ordered Ta₀.₂₅Nb₀.₇₅CoSi in #215 by HSE06 hybrid DFT => density 7.766 g/cc, mean nearest-neighbour (NN) spacing 2.410 Å, unit-cell parameter a 5.569 Å, Nb–neighbour distance averaged over the 4 closest atoms 2.410 Å, Ta–neighbour distance averaged over the 4 closest atoms 2.415 Å
ZnInZr₂ in #123 by r2SCAN meta-GGA => density 7.493 g/cc, mean nearest-neighbour (NN) spacing 2.948 Å, unit-cell parameter a 3.081 Å, lattice parameter c 8.468 Å, average nearest-neighbor distance at the 12-coordinate Zn site 2.962 Å
AgBC₄N₄ in #215 by HSE06 hybrid DFT => density 1.913 g/cc, mean nearest-neighbour (NN) spacing 1.306 Å, unit-cell parameter a 5.783 Å, average nearest-neighbor distance at the 4-coordinate Ag site 2.274 Å [observed: density = 1.964 g/cm³ (cubic, X-ray density), a = 5.732 Å (cubic)]
CdSr₂B₂O₆ in #12 by HSE06 hybrid DFT => density 4.928 g/cc, mean nearest-neighbour (NN) spacing 1.678 Å, unit-cell parameter a 9.297 Å, b lattice parameter 5.222 Å, lattice parameter c 6.385 Å, conventional unit cell angle β 118.2 degrees
InKO₂ in #160 by r2SCAN meta-GGA => density 5.271 g/cc, mean nearest-neighbour (NN) spacing 2.341 Å, unit-cell parameter a 3.296 Å, lattice parameter c 18.68 Å, average nearest-neighbor distance at the 6-coordinate In site 2.226 Å
BiSbSe₃ in #31 by r²SCAN+D3(BJ) => density 6.697 g/cc, mean nearest-neighbour (NN) spacing 2.700 Å, unit-cell parameter a 4.051 Å, b lattice parameter 12.06 Å, lattice parameter c 11.53 Å, Sb–neighbour distance averaged over the 3 closest atoms 2.716 Å
ordered Cs₀.₅RbNa₁.₅P in #166 by HSE06 hybrid DFT => density 2.480 g/cc, mean nearest-neighbour (NN) spacing 3.069 Å, unit-cell parameter a 6.455 Å, lattice parameter c 24.19 Å, average nearest-neighbor distance at the 3-coordinate P site 2.764 Å
YSc₂N₃ in #59 by DFT (PBEsol) => density 4.994 g/cc, mean nearest-neighbour (NN) spacing 2.264 Å, unit-cell parameter a 3.245 Å, b lattice parameter 4.629 Å, lattice parameter c 9.778 Å, average nearest-neighbor distance at the 6-coordinate Y site 2.362 Å
Cd3Pt4Al in I4/mmm by r2SCAN meta-GGA => density 14.52 g/cc, mean nearest-neighbour (NN) spacing 2.765 Å, unit-cell parameter a 4.172 Å, lattice parameter c 15.04 Å, average nearest-neighbor distance at the 12-coordinate Al site 2.802 Å
GaIn₂Rh₂Ru in #139 by r2SCAN meta-GGA => density 10.84 g/cc, mean nearest-neighbour (NN) spacing 2.696 Å, unit-cell parameter a 4.447 Å, lattice parameter c 18.78 Å, Ga–neighbour distance averaged over the 8 closest atoms 2.703 Å, In–neighbour distance averaged over the 8 closest atoms 2.728 Å
SbGaSSe₂ in #160 by HSE06+D3 => density 4.895 g/cc, mean nearest-neighbour (NN) spacing 2.480 Å, unit-cell parameter a 3.911 Å, lattice parameter c 29.32 Å, average nearest-neighbor distance at the 6-coordinate Sb site 2.787 Å
ScHfB₄ in #191, 1 + 1 superlattice by r2SCAN meta-GGA => density 7.407 g/cc, mean nearest-neighbour (NN) spacing 2.048 Å, unit-cell parameter a 3.137 Å, lattice parameter c 7.016 Å, Sc–neighbour distance averaged over the 12 closest atoms 2.531 Å, Hf–neighbour distance averaged over the 12 closest atoms 2.512 Å
ordered Mg₀.₇₅Hg₀.₂₅S in #215, -1.5% uniaxial strain along [001] by r2SCAN meta-GGA => density 3.576 g/cc, mean nearest-neighbour (NN) spacing 2.461 Å, minimum first-shell distance around Mg 2.445 Å, maximum first-shell bond length around magnesium 2.445 Å, mean lateral strain ε_lat 0.628 %
SnZrHfS₆ in #149 by r²SCAN+D3(BJ) => density 4.668 g/cc, mean nearest-neighbour (NN) spacing 2.554 Å, unit-cell parameter a 6.343 Å, lattice parameter c 5.930 Å, average nearest-neighbor distance at the 3-coordinate S site 2.564 Å
BaCaZnAs2 in Cmc21 by r2SCAN meta-GGA => density 4.881 g/cc, mean nearest-neighbour (NN) spacing 2.797 Å, unit-cell parameter a 4.346 Å, b lattice parameter 17.29 Å, lattice parameter c 7.110 Å, mean first-shell distance ⟨R⟩ for the As site 2.917 Å
ZnAg₂Au in #123 by r2SCAN meta-GGA (remark: doubtful: two programs disagree under PBEsol) => density 12.02 g/cc